* Ag3 Ge1 Sn2 Te6 (space group C2/m): r2SCAN+rVV10 plasma frequency ω_p 3.96 eV, RMS Fermi velocity 8.29 ×10⁵ m/s, bulk resistivity × electron mean free path 27.3 ×10⁻¹⁶ Ω m², minimum plasma frequency 3.38 eV, max. plasma freq. 4.38 eV, resistivity–mean free path product along the best axis 22.9 ×10⁻¹⁶ Ω m²